Relaxed structures from a DFT study of Zn on Al's site at the Al core of the 90° Shockley partial in AlAs (F-43m)

They can include metastable forms and reference structures, such as a clean host or a free molecule. Learned potentials proposed many of the starting structures, and made any amorphous part.

The defect in the dipole's cell (Al287As288Zn, charge +3), relaxed in r2SCAN:
576
Lattice="19.6482 -19.728 0.0167 22.0094 19.728 -0.0284 0 0 16.0645" pbc="T T T"
As 20.434 -16.859 0.021
Al 22.723 -16.018 0.032
As 15.68 -13.567 0.016
As 22.627 -13.56 0.017
Al 18.005 -12.744 0.014
Al 24.906 -12.686 0.013
As 10.988 -10.281 0.027
Al 13.323 -9.451 0.006
Al 29.539 -6.204 0.015
Al 8.623 -6.134 0.024
As 8.553 -3.659 0.032
As 29.608 -3.739 0.009
Al 3.823 -2.869 0.024
Al 1.117 0.417 0.029
As 35.477 2.826 0.011
As 7.621 2.888 0.007
Al 37.803 3.699 -0.008
As 30.647 6.111 0.038
As 16.735 6.189 -0.009
As 23.629 6.174 -0.01
Al 19.041 6.999 -0.012
Al 25.962 6.989 0
Al 32.987 6.957 0.006
As 12.154 9.443 -0.014
As 19.063 9.449 -0.002
As 26.001 9.454 -0.001
Al 14.46 10.231 0.021
Al 21.367 10.281 -0.008
Al 28.33 10.275 0.014
As 21.328 12.74 -0.009
As 28.312 12.748 0.001
Al 16.728 13.487 -0.007
Al 23.636 13.564 -0.009
As 23.524 16.024 -0.017
Al 18.895 16.828 -0.021
As 3.467 -0.42 0.101
Al 8.012 0.434 0.095
Al 30.632 3.63 0.096
As 14.435 12.672 0.068
Al 31.928 -3.016 0.226
As 32.485 -0.609 0.743
As 34.787 -0.619 1.75
As 12.258 -3.614 1.9
As 28.848 -0.469 1.931
As 22.027 -0.415 1.948
Al 24.377 0.433 1.913
Al 11.078 0.673 1.851
As 16.982 -16.85 2.021
Al 19.292 -16.019 2.03
As 19.173 -13.563 2.022
As 26.057 -13.514 2.003
Al 14.477 -12.777 2.024
Al 21.479 -12.736 2.023
As 14.476 -10.293 2.018
As 21.449 -10.278 2.01
As 28.329 -10.246 1.998
Al 16.813 -9.47 2.012
Al 30.647 -9.502 2.004
Al 9.825 -9.425 2.038
Al 23.751 -9.441 2.011
As 30.644 -7.075 2.009
As 16.862 -6.999 2.003
As 23.787 -6.985 1.999
As 9.839 -6.927 2.03
Al 19.199 -6.176 1.998
Al 26.094 -6.171 2
Al 12.188 -6.109 1.97
As 5.048 -3.67 2.037
As 19.336 -3.711 1.987
As 26.195 -3.711 1.988
Al 35.158 -3.05 2.016
Al 14.684 -2.859 1.957
Al 21.676 -2.865 1.982
Al 28.504 -2.927 2.007
As 15.107 -0.436 1.956
Al 17.445 0.403 1.962
Al 39.339 0.428 1.98
As 4.225 2.87 2.017
As 17.73 2.858 1.972
As 24.685 2.881 1.977
As 10.922 3.053 1.988
Al 34.198 3.577 2.022
Al 20.05 3.702 1.98
Al 27.056 3.682 1.993
Al 6.47 3.773 1.989
Al 13.247 3.813 1.986
As 27.134 6.15 2.004
As 34.147 6.073 2.006
As 13.278 6.238 2
As 20.166 6.159 1.994
Al 15.598 6.996 1.999
Al 22.482 7 1.997
Al 29.482 6.953 2.049
Al 8.688 7.053 1.967
As 15.61 9.434 2.023
As 29.511 9.439 2.023
As 22.52 9.461 2.001
Al 17.91 10.256 2.006
Al 24.84 10.287 2.005
As 17.873 12.707 2.011
As 24.818 12.754 2.002
Al 20.164 13.547 2
Al 27.138 13.587 2.01
As 20.05 16.005 1.989
Al 22.337 16.847 1.99
As 22.018 19.303 2.006
Al 32.938 -6.3 2.118
Al 7.369 -2.803 2.07
Al 4.665 0.433 2.08
As 7.076 -0.341 2.213
As 31.763 2.782 2.151
As 32.896 -3.868 2.263
Al 31.08 0.413 2.471
As 11.814 -0.439 3.871
As 38.13 -0.427 3.927
Al 27.7 0.419 3.888
Al 35.748 0.413 3.888
Al 14.103 0.459 3.945
As 20.449 -16.858 4.036
Al 22.74 -16.021 4.045
As 15.677 -13.575 4.028
As 22.627 -13.568 4.031
Al 18.003 -12.75 4.027
Al 24.914 -12.729 4.026
As 10.989 -10.289 4.039
As 17.98 -10.287 4.018
As 24.881 -10.282 4.016
Al 20.3 -9.462 4.016
Al 27.177 -9.472 4.01
Al 13.316 -9.431 4.02
As 20.344 -7 4.005
As 27.183 -7.038 4.008
As 13.342 -6.936 4.004
Al 29.5 -6.329 4.017
Al 15.704 -6.164 4.006
Al 22.659 -6.162 4.004
Al 8.681 -6.05 4.042
As 29.493 -3.912 3.999
As 36.293 -3.773 4.046
As 15.812 -3.692 3.99
As 22.787 -3.702 3.992
Al 3.809 -2.874 4.037
Al 18.196 -2.882 3.99
Al 25.105 -2.871 3.992
Al 11.163 -2.848 3.96
As 18.569 -0.433 3.968
As 25.394 -0.416 3.96
Al 1.156 0.421 4.021
Al 20.92 0.423 3.969
As 28.207 2.841 4.024
As 14.328 2.897 3.97
As 21.187 2.875 3.986
As 35.455 2.853 4.01
As 7.541 3.022 4.03
Al 16.641 3.711 3.978
Al 23.527 3.713 3.986
Al 37.797 3.692 3.993
Al 9.795 3.885 4.024
As 16.719 6.159 4.004
As 23.639 6.174 4
As 9.836 6.3 3.98
Al 32.988 6.946 4.021
Al 19.029 6.983 4
Al 25.972 6.998 4.008
Al 12.145 7.051 4
As 19.056 9.434 4.009
As 12.148 9.476 4.011
As 26.018 9.47 4.011
Al 14.467 10.221 4.038
Al 21.36 10.273 4.009
Al 28.35 10.305 4.023
As 21.324 12.732 4.007
As 28.358 12.796 4.014
Al 16.729 13.501 4.027
Al 23.631 13.559 4.007
As 23.516 16.018 3.999
Al 18.891 16.848 3.987
As 8.705 -3.523 4.053
As 3.501 -0.417 4.059
Al 30.619 3.623 4.148
As 30.643 6.105 4.082
As 14.453 12.65 4.085
Al 31.705 -3.041 4.264
Al 8.034 0.636 4.325
As 31.189 -0.623 4.798
Al 10.354 0.698 5.461
As 28.876 -0.614 5.769
As 34.815 -0.483 5.927
Al 39.316 0.417 5.944
Al 13.23 3.792 5.937
As 16.962 -16.859 6.031
Al 19.28 -16.031 6.04
As 19.165 -13.573 6.037
Al 14.513 -12.739 6.037
Al 21.472 -12.746 6.038
As 14.492 -10.267 6.025
As 21.442 -10.288 6.027
As 28.33 -10.241 6.024
Al 16.827 -9.459 6.024
Al 23.744 -9.454 6.021
Al 30.644 -9.484 6.04
Al 9.827 -9.428 6.048
As 30.642 -7.052 6.047
As 16.871 -6.993 6.008
As 23.774 -7.001 6.014
As 9.842 -6.928 6.047
Al 19.206 -6.175 6.01
Al 26.081 -6.202 6.017
Al 12.189 -6.107 6.032
As 26.158 -3.753 6.008
As 5.021 -3.704 6.038
As 19.341 -3.711 5.994
As 12.252 -3.601 6.044
Al 28.468 -3.033 5.996
Al 14.676 -2.899 6.023
Al 21.682 -2.867 6
Al 35.133 -2.946 6.035
As 15.111 -0.443 5.971
As 22.01 -0.415 5.99
Al 17.491 0.417 5.981
Al 24.342 0.444 5.983
As 4.214 2.874 6.049
As 17.734 2.867 5.997
As 24.665 2.89 6.003
As 10.954 3.012 5.968
Al 20.065 3.705 5.998
Al 27.025 3.704 6.009
As 13.285 6.219 5.995
As 20.165 6.16 6.008
As 27.125 6.167 6.023
As 34.195 6.152 6.028
Al 15.597 6.994 6.011
Al 22.484 6.994 6.009
Al 8.688 7.056 6.001
As 15.611 9.431 6.044
As 22.517 9.453 6.016
As 29.507 9.456 6.038
Al 17.914 10.244 6.019
Al 24.837 10.276 6.018
As 17.884 12.691 6.023
As 24.807 12.739 6.015
Al 20.167 13.554 6.013
Al 27.126 13.563 6.018
As 20.051 16.016 5.999
Al 22.34 16.855 6.005
As 22.028 19.313 5.989
As 26.053 -13.508 6.053
Al 32.947 -6.293 6.104
Al 7.333 -2.839 6.051
Al 4.525 0.422 6.113
Al 34.276 3.688 6.053
Al 6.463 3.779 6.057
Al 29.47 6.975 6.065
As 32.913 -3.855 6.192
As 6.83 -0.423 6.183
As 31.942 2.831 6.171
Al 32.599 0.454 6.486
As 10.485 -0.35 7.81
As 25.555 -0.413 7.93
Al 27.942 0.424 7.902
Al 35.973 0.394 7.888
As 15.68 -13.568 8.048
As 22.626 -13.56 8.049
Al 18.006 -12.747 8.046
Al 24.905 -12.686 8.044
As 17.98 -10.284 8.035
As 24.892 -10.241 8.034
Al 13.324 -9.454 8.038
Al 20.3 -9.46 8.034
Al 27.195 -9.427 8.028
As 13.368 -6.973 8.02
As 20.344 -6.996 8.022
As 27.226 -6.98 8.028
Al 15.721 -6.186 8.021
Al 22.662 -6.162 8.022
Al 29.538 -6.202 8.047
As 36.286 -3.797 8.023
As 15.858 -3.717 8.006
As 22.795 -3.697 8.01
As 29.608 -3.738 8.041
Al 18.224 -2.891 8.007
Al 25.118 -2.858 8.009
Al 10.882 -2.824 7.99
As 18.569 -0.439 7.992
As 38.281 -0.437 7.984
Al 20.903 0.426 7.993
Al 14.462 0.656 7.976
As 35.476 2.826 8.043
As 7.617 2.892 8.038
As 21.186 2.875 8.008
As 28.237 2.863 7.996
As 14.311 3.029 7.999
Al 23.524 3.719 8.012
Al 37.802 3.699 8.024
Al 9.83 3.837 7.965
Al 16.672 3.754 8.008
As 16.728 6.188 8.023
As 23.63 6.175 8.022
As 9.841 6.258 8.001
Al 12.15 7.013 8.007
Al 19.042 6.996 8.02
Al 25.964 6.99 8.032
Al 32.987 6.956 8.039
As 12.154 9.441 8.019
As 19.06 9.446 8.031
As 26.002 9.456 8.031
Al 21.366 10.279 8.024
Al 28.331 10.277 8.047
As 21.328 12.739 8.023
As 28.313 12.75 8.033
Al 16.727 13.485 8.025
Al 23.636 13.563 8.024
As 23.525 16.024 8.015
Al 18.894 16.827 8.011
As 20.435 -16.859 8.054
Al 22.724 -16.018 8.064
As 10.988 -10.281 8.059
Al 8.625 -6.133 8.057
As 8.553 -3.656 8.065
Al 3.824 -2.869 8.057
As 3.47 -0.419 8.134
Al 1.119 0.417 8.062
Al 8.021 0.442 8.125
Al 30.633 3.63 8.128
As 30.647 6.111 8.07
Al 14.46 10.23 8.054
As 14.434 12.67 8.101
Al 31.927 -3.015 8.258
As 32.485 -0.609 8.775
As 34.786 -0.619 9.782
As 12.249 -3.619 9.935
Al 24.383 0.433 9.945
Al 11.017 0.668 9.917
As 26.055 -13.513 10.036
As 21.45 -10.279 10.043
As 28.328 -10.244 10.03
Al 16.815 -9.475 10.044
Al 30.646 -9.501 10.035
Al 23.751 -9.442 10.044
As 30.643 -7.074 10.04
As 16.866 -7.005 10.034
As 23.788 -6.986 10.032
Al 19.202 -6.18 10.03
Al 26.094 -6.171 10.033
Al 12.187 -6.116 10.004
As 19.341 -3.715 10.021
As 26.195 -3.711 10.021
Al 35.157 -3.05 10.048
Al 14.672 -2.894 9.982
Al 21.681 -2.867 10.014
Al 28.504 -2.926 10.04
As 28.848 -0.469 9.964
As 15.114 -0.435 9.993
As 22.034 -0.417 9.982
Al 17.492 0.421 9.997
Al 39.338 0.428 10.012
As 4.225 2.871 10.05
As 17.736 2.87 10.015
As 24.686 2.881 10.011
As 10.902 3.052 10.023
Al 20.064 3.708 10.016
Al 27.057 3.683 10.026
Al 6.469 3.775 10.024
As 27.135 6.15 10.036
As 34.147 6.073 10.038
As 13.277 6.223 10.027
As 20.167 6.163 10.028
Al 15.596 6.991 10.039
Al 22.484 7.002 10.03
Al 8.685 7.056 10.002
As 22.521 9.462 10.034
Al 17.909 10.253 10.04
Al 24.841 10.289 10.038
As 17.872 12.704 10.043
As 24.819 12.756 10.034
Al 20.163 13.546 10.032
Al 27.14 13.589 10.042
As 20.049 16.004 10.021
Al 22.337 16.847 10.023
As 22.018 19.302 10.037
As 16.982 -16.85 10.053
Al 19.292 -16.019 10.062
As 19.173 -13.564 10.055
Al 14.477 -12.778 10.057
Al 21.479 -12.737 10.056
As 14.476 -10.294 10.051
Al 9.825 -9.426 10.071
As 9.838 -6.928 10.063
Al 32.937 -6.3 10.15
As 5.05 -3.668 10.07
Al 7.372 -2.801 10.104
Al 4.673 0.434 10.111
Al 34.198 3.577 10.054
Al 13.225 3.798 10.059
Al 29.483 6.953 10.082
As 15.607 9.429 10.056
As 29.511 9.44 10.056
As 7.091 -0.337 10.247
As 31.763 2.782 10.184
As 32.896 -3.868 10.295
Al 31.08 0.413 10.504
As 11.81 -0.444 11.906
Al 27.7 0.419 11.921
Al 35.748 0.413 11.92
As 24.881 -10.282 12.05
Al 20.3 -9.462 12.049
Al 27.177 -9.472 12.043
As 20.344 -7 12.039
As 27.183 -7.038 12.041
As 13.342 -6.936 12.037
Al 29.5 -6.329 12.049
Al 15.704 -6.163 12.032
Al 22.659 -6.162 12.037
As 29.493 -3.912 12.031
As 15.811 -3.691 12.016
As 22.787 -3.702 12.026
Al 11.161 -2.852 12.005
Al 18.195 -2.882 12.019
Al 25.105 -2.871 12.025
As 18.569 -0.433 12.009
As 25.395 -0.417 11.994
As 38.13 -0.427 11.958
Al 20.92 0.423 11.999
Al 14.096 0.457 12.021
As 14.326 2.894 12.019
As 21.187 2.875 12.023
As 35.455 2.854 12.042
Al 16.639 3.71 12.032
Al 23.527 3.713 12.02
Al 37.798 3.692 12.025
As 16.718 6.158 12.042
As 23.639 6.174 12.033
As 9.835 6.305 12.012
Al 12.145 7.05 12.032
Al 19.028 6.982 12.037
Al 25.972 6.998 12.041
As 19.056 9.434 12.043
As 12.148 9.475 12.038
As 26.018 9.47 12.043
Al 21.36 10.273 12.042
As 21.324 12.732 12.04
As 28.358 12.795 12.046
Al 23.631 13.559 12.04
As 23.516 16.018 12.032
Al 18.891 16.848 12.019
As 20.449 -16.858 12.068
Al 22.74 -16.021 12.079
As 15.677 -13.575 12.06
As 22.627 -13.568 12.064
Al 18.003 -12.75 12.06
Al 24.915 -12.729 12.061
As 10.989 -10.289 12.072
As 17.98 -10.287 12.052
Al 13.316 -9.431 12.053
Al 8.68 -6.051 12.077
As 36.293 -3.773 12.078
As 8.703 -3.525 12.087
Al 3.81 -2.874 12.069
As 3.501 -0.416 12.086
Al 1.156 0.421 12.05
As 28.207 2.841 12.057
As 7.539 3.022 12.065
Al 9.79 3.891 12.068
As 30.643 6.105 12.114
Al 32.988 6.946 12.053
Al 14.467 10.22 12.071
Al 28.35 10.305 12.056
As 14.453 12.65 12.116
Al 16.729 13.501 12.06
Al 30.62 3.623 12.181
Al 31.705 -3.041 12.296
Al 8.044 0.639 12.369
As 31.189 -0.623 12.831
Al 10.366 0.697 13.516
As 28.876 -0.615 13.802
As 16.868 -6.987 14.039
As 23.774 -7.001 14.048
Al 19.203 -6.171 14.042
Al 26.081 -6.202 14.05
As 26.157 -3.753 14.042
As 19.336 -3.708 14.027
Al 28.468 -3.034 14.029
Al 14.688 -2.862 14.049
Al 21.676 -2.865 14.032
As 34.815 -0.483 13.96
As 15.1 -0.441 14.01
As 22.004 -0.414 14.023
Al 17.442 0.4 14.014
Al 24.337 0.444 14.016
Al 39.316 0.417 13.976
As 17.726 2.856 14.04
As 24.664 2.889 14.036
As 10.963 3.015 13.998
Al 20.05 3.699 14.033
Al 27.024 3.704 14.041
Al 13.246 3.796 14.01
As 13.283 6.226 14.021
As 20.164 6.156 14.042
Al 22.482 6.992 14.042
Al 8.69 7.056 14.038
As 22.517 9.452 14.048
As 24.807 12.738 14.047
Al 20.168 13.554 14.046
As 20.051 16.016 14.031
Al 22.34 16.855 14.037
As 22.029 19.314 14.02
As 16.962 -16.859 14.063
Al 19.28 -16.031 14.073
As 19.165 -13.573 14.07
As 26.055 -13.509 14.087
Al 14.513 -12.738 14.069
Al 21.473 -12.745 14.071
As 14.492 -10.266 14.058
As 21.442 -10.287 14.06
As 28.33 -10.241 14.057
Al 16.825 -9.454 14.056
Al 23.744 -9.453 14.055
Al 30.646 -9.486 14.071
Al 9.827 -9.427 14.08
As 30.643 -7.053 14.078
As 9.844 -6.928 14.08
Al 32.947 -6.292 14.136
Al 12.19 -6.1 14.066
As 5.021 -3.705 14.071
As 12.261 -3.599 14.079
Al 35.134 -2.946 14.067
Al 7.331 -2.838 14.085
Al 4.521 0.421 14.142
As 4.214 2.874 14.082
Al 34.277 3.689 14.085
Al 6.463 3.777 14.094
As 27.124 6.166 14.055
As 34.196 6.153 14.06
Al 15.596 6.996 14.052
Al 29.47 6.975 14.097
As 15.611 9.433 14.076
As 29.507 9.456 14.071
Al 17.915 10.246 14.053
Al 24.836 10.275 14.051
As 17.884 12.693 14.056
Al 27.125 13.562 14.051
As 32.914 -3.855 14.224
As 6.822 -0.423 14.212
As 31.942 2.831 14.204
Al 32.6 0.454 14.518
As 10.446 -0.356 15.845
Al 27.939 0.424 15.934
Al 35.974 0.394 15.921
As 15.851 -3.709 16.038
As 22.792 -3.695 16.042
Al 18.213 -2.881 16.039
Al 25.115 -2.858 16.042
Al 10.884 -2.822 16.02
As 18.555 -0.433 16.022
As 25.551 -0.412 15.962
As 38.282 -0.436 16.016
Al 20.885 0.424 16.024
Zn 14.45 0.661 16.008
As 21.182 2.873 16.04
As 28.236 2.862 16.028
As 14.311 3.02 16.033
Al 23.518 3.717 16.044
Al 9.837 3.829 15.997
Al 16.631 3.751 16.04
As 9.845 6.254 16.033
Al 12.154 7.014 16.038
As 17.979 -10.28 16.068
As 24.893 -10.241 16.067
Al 20.299 -9.457 16.066
Al 27.196 -9.427 16.061
As 13.368 -6.971 16.052
As 20.342 -6.993 16.054
As 27.226 -6.98 16.061
Al 15.719 -6.173 16.053
Al 22.659 -6.16 16.055
As 36.287 -3.796 16.055
